DFT results

Pt (001)/Sr-terminated SrZrO3 (101) by r²SCAN+rVV10 -> film–substrate separation 2.39 Å
InSb (100) [F-43m] grown on Si2CN4 (100) [Aea2] by r²SCAN+rVV10 -> work of separation (WoS) 0.718 J/m2, shortest interfacial contact distance 2.09 Å, interfacial dipole shift -1.09 eV
GaAs (110) [F-43m] deposited on OsAs2 (010) [Pnnm] by r²SCAN+rVV10 with HSE06 band edges -> hole barrier from GaAs into OsAs2 0.641 eV, electron barrier from OsAs2 into GaAs 0.693 eV
NbN (100) [Fm-3m] grown on TiRu (110) [Pm-3m], lattice match 3 by r²SCAN+rVV10 -> work of separation (WoS) 3.27 J/m2, shortest interfacial contact distance 2.13 Å, contact potential -1.69 eV
F-43m ZnTe(111)A on P-3m1 Ge2Sb2Te5(0001), fit 2 by r²SCAN+rVV10 -> work of separation (WoS) 0.370 J/m2, shortest interfacial contact distance 2.96 Å, interfacial dipole shift 0.347 eV
MgBr2 (0001) [P-3m1] grown on LaVO4 (010) [P21/c] by r²SCAN+rVV10 -> work of separation (WoS) 0.225 J/m2, shortest interfacial contact distance 3.02 Å, interfacial dipole shift -0.267 eV
NbAu2 (10-11) [P6/mmm] grown on CaO (100) [Fm-3m] by r²SCAN+rVV10 -> shortest interfacial contact distance 2.00 Å, interfacial dipole shift 2.80 eV
Os (0001)/ZrN (110) by r²SCAN+rVV10 -> interfacial cleavage energy 3.77 J/m2, work of adhesion (capped at twice the metal surface energy) 3.77 J/m2, angle of contact 88.0 degrees, film–substrate separation 2.32 Å
Rh (001)/SrMoO4 (112) by r²SCAN+rVV10 (remark: this method failed a lab check: a work of adhesion's change between two substrates) -> interfacial cleavage energy 0.940 J/m2, work of adhesion (capped at twice the metal surface energy) 0.938 J/m2, angle of contact 134 degrees
MoO2 (010) [P21/c] grown on TiO2 (101) [P42/mnm], lattice match 2 by r²SCAN+rVV10 -> shortest interfacial contact distance 1.84 Å, interfacial dipole shift 1.18 eV
Ti5Al2C3 (0001) [R-3m] on top of AlGaN2 (010) [Pmc21] [wurtzite (10-10)] by r²SCAN+rVV10 with HSE06 band edges (remark: this method failed a lab check: a barrier's change between two metals on one substrate) -> electron barrier height 1.60 eV, hole barrier height 2.79 eV
Cd (10-11) [P63/mmc] grown on CaO (100) [Fm-3m] by r²SCAN+rVV10 (remark: this method failed a lab check: work of separation) -> work of separation (WoS) 0.736 J/m2